First-principles data

| Compound | Symmetry | Case | Theory | Calculated band gap [eV] |
|---|---|---|---|---|
| Zr9Cs2C9 | #129 | spin polarisation off | r²SCAN+rVV10 | 0.00 |